DFT results

| formula | space group | method | result |
|---|---|---|---|
| CoCrS2 | P-4m2 | r²SCAN+rVV10 | average Bader charge of Co 0.55 e; average Bader charge of Cr 1.16 e; average Bader charge of S -0.85 e |
| CrB-type LuGa | - | r2SCAN meta-GGA | Vzz at the Lu nucleus 4.87 ×10²¹ V/m²; asymmetry parameter η of the Lu EFG tensor 0.16; modulus of the lutetium nuclear quadrupole coupling e²Qq/h 411 MHz; highest-frequency Lu NQR line 87.9 MHz; Vzz at the Ga nucleus -3.11 ×10²¹ V/m²; asymmetry parameter η of the Ga EFG tensor 0.92 |